Simulation summary

Calculations on hexagonal AgAuNi$_2$O$_4$ (space group P6$_3$/mmc, hexagonal) with PBE+U yield a volume per atom of 12.0 Å³ per atom.